Calculated properties

[PBEsol ΔSCF on r²SCAN+rVV10 geometries] pristine AlN(10-10), C atom (in C5H2F5O2; bonded to 3 F and C) of reacted hexafluoroacetylacetone (enol) (split into C5H2F5O2 (on Al and N) and F (on Al)), coverage 1.08 per nm² (remark: its lab check passed, but had no case like this; other products may be lower; less sure, as electrons probably drifted into a level that the hole pulls down): core-level C 1s binding energy (from the vacuum level of the adsorbate-free surface, calibrated to one measured line) = 297.10 eV
[PBEsol ΔSCF on r²SCAN geometries] wurtzite gallium nitride [P63mc], In_Ga-Al_Ga, charge 0, atom: Al with 4 N at 1.87 to 1.90 Å, part of the defect (remark: such values missed their lab check, which had only other elements): core-level Al 2p binding-energy shift (relative to Al on Ga's site at charge 0) = -0.06 eV
[RPBE//rev-vdW-DF2] Al(CH3CH(CH2)CH3)F2 adsorbed on Al-terminated NiAl(100) (remark: the same calculation in rev-vdW-DF2 missed its lab check on binding energies): harmonic free energy of adsorption at 10 Pa (200 °C) = -0.35 eV, harmonic free energy of adsorption at 10 Pa (300 °C) = -0.07 eV, harmonic free energy of adsorption at 10 Pa (400 °C) = 0.21 eV
[RPBE//r²SCAN+rVV10] unpassivated monoclinic HfO2(-111) surface, reaction MoCl5 → MoCl4* + Cl* (dissociative adsorption), 1.31 nm² cell (remark: not checked against measurements; the product has a lower form): reaction energy (from the separated reactants to the product) = -1.24 eV
[HSE06 ΔSCF on r²SCAN+rVV10 geometries] α-cristobalite SiO2(101) surface with 4.9 single silanol groups per nm², O atom (in CH3O3Zn; bonded to O and Zn; accepting an H bond from O) of the adsorbed product of the step O-ZnMe* + O3 → O-Zn(OOOMe)* (earlier: ZnMe2 binds at O-H and loses Me as CH4), coverage 0.61 per nm² (remark: not checked against measurements; the product may have lower forms; less sure, as electrons probably drifted into a level that the hole pulls down): core-level O 1s binding-energy shift (relative to O bonded to O in gaseous O3) = -3.71 eV
[HSE06 on r²SCAN geometries] amorphous ternary oxide containing gallium and zinc in a mole ratio of 1 to 5, Zn atom (bonded to 4 O; 3.90 Å from the defect) at an O vacancy (charge +2; the missing O was bonded to 1 Ga and 3 Zn; nearest metals Zn at 2.3 Å, Zn at 2.4 Å, Zn at 2.5 Å, Ga at 3.1 Å and Zn at 3.4 Å) (remark: such values missed their lab check; a learned potential made the glass; includes a lasting rearrangement of the glass): quadrupole coupling C_Q of ⁶⁷Zn = 17.3 MHz
[HISS] monoclinic zirconia, Ni_Zr defect, net spin 2 μB at charge +2 and 1 μB at charge +1, in a metastable form at charge +1 (remark: the same atoms are lower as another defect; such values missed their lab check): vertical emission energy if radiative (electron capture at charge +2) = 3.87 eV
[HSE06] interstitial hydrogen near the interface between SiO2 and Si(111), 0.8 Å into the Si from interface 1, bonded to 2 Si at charge +1, bonded to 1 Si at charge -1, Fermi level at the VBM of Si, against H2 molecules (remark: one site in one model; not checked against measurements): formation energy (charge +1) = 0.57 eV, formation energy (charge 0) = 1.63 eV
[LAK with a full core hole on r²SCAN geometries] amorphous phase of In-Ga-Zn-O with 1:1:2 cation stoichiometry, O atom (neighbours Ga at 1.86 Å (which has 4 O), Zn at 1.95 Å (4 O), Zn at 1.97 Å (4 O), Zn at 2.00 Å (4 O)), defect-free, quenched sample 7, 1 eV broadening, energy scale calibrated to ZnO's measured peak (remark: such values missed their lab check; a learned potential made the glass): onset of the O K-edge absorption (where the cross-section reaches 0.25 Mb) = 532.84 eV, centroid of the O K-edge absorption (over 528 to 548 eV) = 539.12 eV, peak energy of the O K-edge absorption (1st of 3 peaks) = 535.5 eV, peak energy of the O K-edge absorption (2nd of 3 peaks) = 537.6 eV, peak energy of the O K-edge absorption (3rd of 3 peaks) = 544.3 eV
[PBEsol on rescaled r²SCAN geometries] OsAl [Pm-3m], free-standing 0.99 nm diameter [110] nanowire, 24 atoms per repeat, as Al12Os12, 300 K, current along the wire (remark: not checked against measurements; partly reconstructed from the ideal cut; very sensitive to the Fermi level): ballistic conductance = 1.75 G₀, ballistic conductance per cross-sectional area = 0.178 ×10¹⁵ S/m², ratio to the bulk's ballistic conductance per area = 0.130, ratio to the bulk's conductivity (at the same constant relaxation time) = 0.0331
[RPBE on r²SCAN geometries] palladium silicide (Pd2Si) [P-62m], vacancy-mediated Ir diffusion, on Pd's site, paired with a vacancy of Pd (remark: the same calculation in r2SCAN missed its lab check): activation energy of diffusion at a fixed vacancy concentration = 1.23 eV
[r2SCAN] amorphous phase of In-Ga-Zn-O with 4:2:3 cation stoichiometry, O atom (neighbours In at 2.07 Å (which has 5 O), In at 2.11 Å (6 O), In at 2.11 Å (4 O); 3.25 Å from the defect) at an O vacancy holding one H (charge 0; as H on metal; the missing O was bonded to 3 In; nearest metals In at 2.0 Å, In at 2.0 Å, In at 2.3 Å, Zn at 2.8 Å and Zn at 3.0 Å) (remark: not checked against measurements; a learned potential made the glass; it may ionize in a larger cell; this form is never the stable one in HSE06): isotropic ¹⁷O hyperfine coupling = -59.9 MHz, principal ¹⁷O hyperfine value (smallest in size) = -51.7 MHz, principal ¹⁷O hyperfine value (middle in size) = -52.0 MHz, principal ¹⁷O hyperfine value (largest in size) = -76.2 MHz
[PBEsol ΔSCF on r²SCAN+rVV10 geometries] sphalerite-type ZnS(110) with one H2S for each top-layer Zn, one third of them dissociated into SH and H, Si atom (in Cl5Si2; bonded to 2 Cl and Si, and to S of the surface) of the adsorbed product of the step S-H* + Si2Cl6 → S-Si(SiCl3)Cl2* + HCl (SiCl3 = trichlorosilyl), coverage 0.82 per nm² (remark: its lab check passed, but had no case like this; the surface is metastable, as it has a lower form; the product may have lower forms): core-level Si 2p3/2 binding energy (from the vacuum level of the adsorbate-free surface, calibrated to one measured line) = 106.83 eV
[r²SCAN-D4/SMD//B3LYP-D4] the aqueous cleavage of the Ge-H bond of Ge(GeH3)(SiH3)2-H (a cluster model of SiGe) by HF, 3 further explicit waters, etchant at 1 mol/L, direct path with no adduct (remark: this method missed its lab check; ωB97M-V's barriers for Ge and SiGe are far above those from measured etch rates): Gibbs energy barrier at 25 °C (largest rise from the reactants or any minimum reached first) = 135.5 kJ/mol, log10 of the Eyring rate per bond in s⁻¹ (25 °C, 1 mol/L of etchant) = -10.9
[G0W0@ωB97X-D3(BJ)//ωB97X-D3(BJ)] gaseous SeMe(NHtBu), name: (tert-butylamido)(methyl)selenium (remark: not checked against measurements): binding energy of occupied level 14 (counted from the highest, with levels of like energy grouped) = 22.4 eV, binding energy of occupied level 15 (counted from the highest, with levels of like energy grouped) = 23.3 eV, binding energy of occupied level 16 (counted from the highest, with levels of like energy grouped) = 24.7 eV, binding energy of occupied level 17 (counted from the highest, with levels of like energy grouped) = 27.8 eV
[r2SCAN] amorphous In-Ga-Zn oxide (In:Ga:Zn = 1:2:1), O atom (bonded to 1 In, 1 Ga and 2 Zn at 1.92 to 2.19 Å), defect-free, quenched sample 6 (remark: such values missed their lab check; a learned potential made the glass): quadrupole coupling C_Q of ¹⁷O = -1.90 MHz, field-gradient asymmetry η = 0.65